Simulation summary

Compound	Symmetry	Functional	Calculated widest gap in the density of states around EF [eV]	Calculated highest occupied to lowest unoccupied eigenvalue gap [eV]
Pt5S4Se6	P3m1	HSE06+D3(BJ)	0.351	0.351